crystal  space group  system  functional  result
In2GaPAs2  Imm2, no. 44  (100) in-plane biaxial strain of +1%  MACE-MPA-0 (machine-learned potential)  mean atomic volume 27.0 A^3/atom
RhCu3  Cmme, no. 67  pressurized to 4 GPa  DFT (PBE)  DOS within ~0.2 eV of E_F 0.725 states/eV per atom